First-principles data

| formula | symmetry | case | theory | remark | highest optical phonon frequency at Γ [cm^-1] |
|---|---|---|---|---|---|
| NaLiCdO₂ | C2/m | +1.5% biaxial strain in the (001) plane | DFT-PBEsol | without LO-TO splitting | 538 |